Simulation summary

compound	case	method	¹⁴N A-tensor eigenvalue of smallest magnitude [MHz]	¹⁴N A-tensor eigenvalue of intermediate magnitude [MHz]	largest-magnitude principal value of the ¹⁴N hyperfine tensor [MHz]	core spin-polarisation contribution to the ¹⁴N Fermi contact term [MHz]
aluminum nitride	Au substitutional on Al, charge -1, spin 1/2, about C3v symmetry, nucleus: N with 4 Al at 1.88 to 1.91 Å, 4.78 Å from the atom with the most spin, mean of 3 alike	HSE06 hybrid DFT	1.56	1.59	4.01	-0.70